First-principles data

Sr₂Hf₂ZrO₈ (C2/m, No. 12) by PBEsol => volume 15 Å³ per atom
ScIn₂GaN₄ (R3m, No. 160) by DD-RSH-CAM => calculated smallest direct gap 2.430 eV
NiAs-type AlAs (P63/mmc), -1.2% biaxial strain in the (0001) plane by r2SCAN => lowest optical phonon at the zone centre (negative if imaginary) 164.8 cm⁻¹
B₆Ge (R-3m, No. 166) by HSE06 => energy of formation 0.1 eV per atom